DFT results

formula, space group, method, remark, result
Ga5NP3As, R3m, MACE-MPA-0 (machine-learned potential), -, elastic constant C44 34.39 GPa; Poisson's ratio (Hill average) 0.311; Vickers hardness (empirical estimate) 5.153 GPa; longitudinal speed of sound in a polycrystal 5.249 km/s; transverse speed of sound in a polycrystal 2.748 km/s; elastic Debye temperature 340.0 K
InSrAs, P3m1, PET-OMat-S (machine-learned potential), -, elastic constant C44 25.49 GPa; Poisson's ratio (Hill average) 0.257; longitudinal speed of sound in a polycrystal 3.553 km/s; transverse speed of sound in a polycrystal 2.033 km/s; elastic Debye temperature 214.5 K
Mg2RuSn, P63/mmc, MACE-MPA-0 (machine-learned potential), -, elastic constant C44 33.23 GPa; Poisson's ratio (Hill average) 0.324; longitudinal speed of sound in a polycrystal 4.548 km/s; transverse speed of sound in a polycrystal 2.320 km/s; elastic Debye temperature 286.2 K
WSiO4, I41md, MACE-MPA-0 (machine-learned potential), -, elastic constant C44 82.73 GPa; Poisson's ratio (Hill average) 0.340; longitudinal speed of sound in a polycrystal 6.441 km/s; transverse speed of sound in a polycrystal 3.174 km/s; elastic Debye temperature 489.8 K
AuPtNb2, P4/mmm, PBEsol, -, "elastic constant C44 145.5 GPa; Drude plasma energy (mean over directions) 6.049 eV; Drude plasma energy (in the basal plane) 6.445 eV; Drude plasma energy (along c) 5.167 eV; resistivity times mean free path, ρλ (mean over directions) 8.527 10⁻¹⁶ Ω m²; resistivity times mean free path, ρλ (in the basal plane) 7.469 10⁻¹⁶ Ω m²"
TaRh, P4/mmm, PET-MAD-S 1.6 (machine-learned potential), -, elastic constant C44 71.98 GPa; Poisson's ratio (Hill average) 0.366; longitudinal speed of sound in a polycrystal 4.445 km/s; transverse speed of sound in a polycrystal 2.041 km/s; elastic Debye temperature 274.0 K
Au2Ti2C, R-3m, MACE-MPA-0 (machine-learned potential), -, elastic constant C44 38.25 GPa; Poisson's ratio (Hill average) 0.348; longitudinal speed of sound in a polycrystal 3.973 km/s; transverse speed of sound in a polycrystal 1.919 km/s; elastic Debye temperature 260.4 K
GaHg2CuS4, I-4, PET-OMat-S (machine-learned potential), -, elastic constant C44 34.29 GPa; highest zone-centre vibration of the computed cell 316.1 cm⁻¹; Poisson's ratio (Hill average) 0.324; longitudinal speed of sound in a polycrystal 3.904 km/s; transverse speed of sound in a polycrystal 1.994 km/s; elastic Debye temperature 235.0 K
In4Al2PN5, P3m1, PET-MAD-S 1.6 (machine-learned potential), -, elastic constant C44 51.81 GPa; Poisson's ratio (Hill average) 0.319; Vickers hardness (empirical estimate) 8.266 GPa; longitudinal speed of sound in a polycrystal 6.036 km/s; transverse speed of sound in a polycrystal 3.113 km/s; elastic Debye temperature 420.3 K
YRhCoP2, I-4m2, SevenNet-0 (machine-learned potential), not the ground state, elastic constant C44 42.37 GPa; Poisson's ratio (Hill average) 0.362; longitudinal speed of sound in a polycrystal 5.576 km/s; transverse speed of sound in a polycrystal 2.593 km/s; elastic Debye temperature 353.8 K
KNa2As, Fm-3m, HSE06, -, elastic constant C44 16.52 GPa; Poisson's ratio (Hill average) 0.248; longitudinal speed of sound in a polycrystal 4.037 km/s; transverse speed of sound in a polycrystal 2.338 km/s; elastic Debye temperature 264.7 K
TaPt3Zn2, P4/mmm, PET-OMat-S (machine-learned potential), -, elastic constant C44 89.63 GPa; Poisson's ratio (Hill average) 0.331; longitudinal speed of sound in a polycrystal 4.101 km/s; transverse speed of sound in a polycrystal 2.062 km/s; elastic Debye temperature 277.5 K